1. bimolecular gas-phase exchange NbBr5 + BCl3 → NbBr4Cl + BBrCl2: ωB97X-D3(BJ) relative entropy ΔS of the singlet TS in step 2 of 2 at 298 K and 1 bar (separated reactants as zero) -169.6 J/(mol K), zero-point vibrational energy (ZPVE) of the transition state relative to the separated reactants for singlet step 2 of 2 0.3 kJ/mol
2. gas-phase insertion Ru(CH3)Cp(CO)2 + SiF2 → Ru(SiF2CH3)Cp(CO)2: ωB97X-D3(BJ) relative entropy ΔS of the singlet TS in step 1 of 2 at 298 K and 1 bar (separated reactants as zero) -168.0 J/(mol K), zero-point vibrational energy (ZPVE) of the transition state relative to the separated reactants for singlet step 1 of 2 1.9 kJ/mol
3. gas-phase ligand exchange Pt(acac)2 + SiH(CH3)3 → PtH(acac) + Si(CH3)3(OC(CH3)(CHC(CH3)(O))), acac: acetylacetonate: ωB97X-D3(BJ) relative entropy ΔS of the singlet TS in step 2 of 2 at 298 K and 1 bar (separated reactants as zero) -171.7 J/(mol K), zero-point vibrational energy (ZPVE) of the transition state relative to the separated reactants for singlet step 2 of 2 4.5 kJ/mol
4. bimolecular gas-phase exchange RuCl2(CO)3 + Al(CH3)3 → Ru(CH3)Cl(CO)3 + Al(CH3)2Cl: ωB97X-D3(BJ) (ωB97X-V for some structures) relative entropy ΔS of the singlet TS in step 2 of 2 at 298 K and 1 bar (separated reactants as zero) -181.6 J/(mol K), zero-point vibrational energy (ZPVE) of the transition state relative to the separated reactants for singlet step 2 of 2 6.6 kJ/mol
5. gas-phase ligand exchange TaH3Cp2 + AlCl3 → TaH3CpCl + AlCpCl2: ωB97X-D3(BJ) relative entropy ΔS of the singlet TS in step 2 of 2 at 298 K and 1 bar (separated reactants as zero) -168.0 J/(mol K), zero-point vibrational energy (ZPVE) of the transition state relative to the separated reactants for singlet step 2 of 2 0.1 kJ/mol
6. metathesis reaction Si(OCH3)4(g) + SiH3N(CH3)2(g) → Si(N(CH3)2)(OCH3)3(g) + SiH3OCH3(g): ωB97X-D3(BJ) relative entropy ΔS of the singlet TS in step 1 of 2 at 298 K and 1 bar (separated reactants as zero) -239.7 J/(mol K), zero-point vibrational energy (ZPVE) of the transition state relative to the separated reactants for singlet step 1 of 2 13.4 kJ/mol
7. the gas-phase reaction CoCp(CO)2 + SiF(OSiH3)3 → CoF(CO)2 + Si(OSiH3)3(cyclo[CHCHCHCHCH]), second reactant: a molecular model of a fluoride; surface modeled: silica: ωB97X-D3(BJ) (remark: another of the model's groups binds in the highest saddle, which may lie too low) TS entropy for step 2 of 2 at 298 K and 1 bar relative to the separated reactants, triplet path -194.1 J/(mol K), change in zero-point energy from the separated reactants to the transition state of step 2 in the 2-step triplet path -5.1 kJ/mol
8. gas-phase ligand exchange Mo(CH2CHCH2)Cp(CO)2 + TiCl4 → MoCpCl(CO)2 + Ti(CH2CHCH2)Cl3: ωB97X-D3(BJ) relative entropy ΔS of the singlet TS in step 1 of 2 at 298 K and 1 bar (separated reactants as zero) -189.1 J/(mol K), zero-point vibrational energy (ZPVE) of the transition state relative to the separated reactants for singlet step 1 of 2 1.4 kJ/mol
9. the gas-phase ligand exchange Ru(MeCp)2 + Al(CH3)3 → Ru(MeCp)(CH3) + Al(MeCp)(CH3)2: ωB97X-D3(BJ) relative entropy ΔS of the singlet TS in step 1 of 2 at 298 K and 1 bar (separated reactants as zero) -188.9 J/(mol K), zero-point vibrational energy (ZPVE) of the transition state relative to the separated reactants for singlet step 1 of 2 3.3 kJ/mol
10. bimolecular gas-phase exchange NbI5 + BCl3 → NbClI4 + BCl2I: ωB97X-D3(BJ) relative entropy ΔS of the singlet TS in step 2 of 2 at 298 K and 1 bar (separated reactants as zero) -168.8 J/(mol K), zero-point vibrational energy (ZPVE) of the transition state relative to the separated reactants for singlet step 2 of 2 -0.2 kJ/mol